Computed values

At the r2SCAN+rVV10 level, SbSe2 (space group C2/m) shows a calculated direct gap Eg^dir of 0.96 eV.